Crystal  Symmetry  System  Functional  Remark  Result
amorphous In-Ga oxide (In:Ga = 2:1)  -  O atom (of a hydroxyl; neighbours In at 2.13 Å (which has 6 O), In at 2.16 Å (6 O); H at 0.985 Å; 0.98 Å from the defect) at interstitial H (charge +1; as a hydroxyl; nearest metals In at 2.5 Å, In at 2.6 Å, In at 2.7 Å, In at 2.7 Å and Ga at 3.2 Å), 1 eV broadening, energy scale calibrated to ZnO's measured peak  r²SCAN with a full core hole  such values missed their lab check; a learned potential made the glass  O K-edge onset energy (σ = 0.25 Mb) 533.05 eV; spectral centroid Ec of the oxygen K-edge absorption in the range 528 to 548 eV 539.29 eV; photon energy hν of the single maximum in the O K-edge photoabsorption cross-section 537.5 eV
PtAl₂  #225  unsupported (100) film with a thickness of 1.67 nm, made, 11 atomic layers, both faces Al-terminated  RPBE on rescaled r²SCAN geometries  this method missed its lab check on elements' work functions  WF 3.87 eV
cation–anion codoped Pca2₁ ZrO₂ (Nb on 6.25% of cation sites, N on 3.12% of anion sites)  -  stress-free, one quasi-random Zr30Nb2O62N2 cell, uniform polarization reversal through the tetragonal structure  PBEsol  not checked against measurements  ferroelectric switching energy barrier 37.0 meV per formula unit; total energy change on polarization reversal with the dopant configuration frozen -1.2 meV per formula unit; Ps along c (ΔP/2) 54.0 μC/cm2
amorphous Ga-Zn oxide (Ga:Zn = 1:1)  -  O atom (of those within 4 Å) whose 1s level changes most at an O vacancy holding two H (charge 0)  HSE06 on r²SCAN geometries  such values missed their lab check; a learned potential made the glass; some sites include a lasting rearrangement of the glass  mean absolute ¹⁷O NQCC (C_Q) of 8 oxygen sites 4.95 MHz; ¹⁷O C_Q magnitude (min of 8 sites) 2.57 MHz; ¹⁷O C_Q magnitude (max of 8 sites) 5.72 MHz; SD (1σ) of abs(C_Q) for ¹⁷O over 8 sites 1.10 MHz
monoclinic ZrO₂  #14  Zn_Zr, charge -1, spin 1/2, about C1 symmetry, nucleus: Zr with 7 O at 2.08 to 2.20 Å, 2.08 Å from the atom with the most spin  r²SCAN on HSE06 geometries  this charge is never the stable one  quadrupolar coupling constant of ⁹¹Zr -36.0 MHz; Voronoi spin population of the atom -0.018 electrons
Nb(CH₃)₃Cl₂* → Nb(CH₃)₃Cl* + Cl* step on Si-terminated NbSi₂(101̄2) at a CH₃ precoverage of 6.5 nm⁻²  -  1.53 nm² cell  optB88-vdW//rev-vdW-DF2  the same calculation in rev-vdW-DF2 missed its lab check on clean surfaces' barriers; the barrier may be far too high, as the path may not begin at the reactant's lowest pose; the surface itself rearranges; the layer rearranges into a higher form than its reference, and a lower one may exist; may include a further rebuilding of the surface; no saddle was found on the path; it binds differently on the clean surface  E_max(covered) − E_max(clean) along the proposed path, each referenced to the gas 2.59 eV
wurtzite AlN  P63mc  B on Al's site next to Zr on Al's site, charge -1, spin 1, about Cs symmetry, nucleus: N with 4 Al at 1.87 to 1.91 Å, 3.74 Å from the atom with the most spin, mean of 2 alike  HSE06  sensitive to the k-mesh  ¹⁴N isotropic hyperfine coupling constant 10.4 MHz; ¹⁴N anisotropic hyperfine constant b (A∥ = a + 2b) 0.73 MHz; quadrupolar coupling constant CQ for nitrogen-14 0.30 MHz; asymmetry parameter of the electric-field-gradient (EFG) tensor 0.39; Voronoi spin population of the atom 0.044 electrons; net s-electron spin within the atom's projector augmented-wave sphere 0.007 electrons
α-cristobalite SiO2(101) with 4.9 single silanols per nm²  -  band of the Si-O stretch of OH bonded to Si (mixed with the motion of the slab's own bonds; bend of OH bonded to Si; the lower in wavenumber of 2 such; 2 modes per cell) at the reacting site after the step O-Hf(C5H5)2Cl* + H2O → O-Hf(C5H5)2(OH)* + HCl (earlier: HfCp2Cl2 binds at O-H and loses Cl as HCl), 1.6 nm² cell  r²SCAN+rVV10  not checked against measurements; the product may have lower forms  IR band intensity per simulation cell (electric field along the surface normal) 110 km/mol
ferroelectric LiTaO₃  #161  Ca_Li, with the pure elements as reservoirs  rev-vdW-DF2 with HSE06 band edges  not checked against measurements  defect formation enthalpy with the Fermi energy at midgap -2.11 eV; energetically most favorable charge state, Fermi level halfway between VBM and CBM 1 e
Al8SbAs7  F-43m  interstitial F, an ordered alloy, in the growth that favours it most, with chemical potentials relative to the elements of -4.99 eV for F  r²SCAN with HSE06 band edges  a lower state may be missing; not checked against measurements  defect formation energy at the valence band maximum (q = +1) 2.09 eV; defect formation energy at the valence band maximum (q = 0) 2.35 eV; defect formation energy at the valence band maximum (q = -1) 2.53 eV; defect formation enthalpy with the Fermi energy at midgap 1.70 eV
H solute at the Σ5(310)[001] STGB in fcc Au  -  one solute atom per 0.54 nm²  r2SCAN  this method missed its lab check  segregation energy at the most stable site, relative to an interstitial site in bulk Au (negative = favorable segregation) -0.38 eV
Mg_Hf in an amorphous-HfO₂ stack with TiN(001) electrodes on both sides  -  2.4 Å from the electrode's outer plane at interface 1, at a site bonded to 1 N + 5 O, 8.6×10¹³ per cm²  HSE06  one site in one model; only its sign was checked against measurements  shift of the metal/oxide barrier for electrons (positive toward higher effective work function) 0.27 eV